Calculated properties

monoclinic MgS₁₆W₄Zn₃ (C2, #5) by PET-MAD-S 1.6 (machine-learned potential) (remark: without LO-TO splitting) => highest zone-center phonon frequency 479 cm-1
monoclinic Ba₂LaO₆Ta (P2₁/c, #14), +1.2% isotropic strain within the (010) plane by GGA-PBEsol => calculated smallest direct gap 3.669 eV
MnCoLi2 (P4/mmm) by r2SCAN meta-GGA => net magnetic moment 1.4 μB/atom
Co2S (Cmcm), at 2 GPa by r2SCAN+D3(BJ) => calculated band gap 0.0 eV
CuCo7 (P-6m2) by GGA-PBEsol => net magnetic moment 1.4 μB/atom
tetragonal ordered In₀.₇₅Ga₀.₂₅Sb (I4̄2m, #121) by PET-MAD-S 1.6 (machine-learned potential) => volume 33 Å³/atom
orthorhombic Ag₅Cu₃ (Amm2, #38), uniaxially strained by +0.8% along [010] by GGA-PBEsol (remark: doubtful) => energy relative to the unstrained cell 0.245 meV/atom
Mn4HgGaC2 (P-6m2) by PBEsol+DMFT => largest lasting moment of a d shell in the paramagnet 2.119 μB, largest instantaneous moment of a d shell 2.722 μB
monoclinic O₈Pb₂Zr₃ (C2/m, #12) by GGA-PBEsol => volume 16 Å³/atom
tetragonal Mg₄Se₅Y (I4/mmm, #139) by PET-OMAD-S (machine-learned potential) (remark: without LO-TO splitting) => highest zone-center phonon frequency 251 cm-1
rhombohedral FeS₆Sc₃ (R3̄, #148) by GGA-PBEsol => net magnetic moment 0.1 μB/atom
luzonite AsCu₃S₄ by GGA-PBEsol => reflectance at 589 nm 32.19 %, refractive index at 589 nm 3.249, extinction coefficient at 589 nm 1.053, refractive index at 193 nm 2.587, extinction coefficient at 193 nm 1.693; vs experiment: AsCu3S4 (enargite, Pmn21): refractive index = 3.089 (middle principal value)